Calculations on Ca3MgV12O32 (C2/m) with HSE06 yield a theoretical band gap of 2.48 eV.